rev-vdW-DF2 predicts that a 2D form of zirconium triselenide (ZrSe₃) [P2₁/m] (1 layer) has an electron affinity of 5.11 eV.
DFT-PBE gives the (110) surface of zinc-blende cadmium oxide (3.5 Å film) an electron affinity of 4.69 eV.
HSE06@PBE predicts that the (11-20) surface of Li2NbBiO6 [R-3] (10.5 Å film) has an electron affinity of 6.21 eV.
SCAN predicts that a 2D form of silicon phosphide (SiP) has an electron affinity of 3.91 eV.